PBE+D3(BJ) gives a 2D form of Sb2S2BrI [No. 31] (2 layers) an electron affinity (EA) of 3.97 eV.
PBEsol gives the (11-20) face of HgCdSSe [No. 160] (4.2 Å film) an electron affinity (EA) of 4.10 eV.
vdW-DF-cx gives the (11-20) face of MgS2 [No. 166] (9.8 Å film) an electron affinity (EA) of 3.80 eV.
r²SCAN predicts that a (101) film of BaZn2As2 (about 12 Å thick (on the ordered crystal's own axes)) has an electron affinity (EA) of 3.92 eV.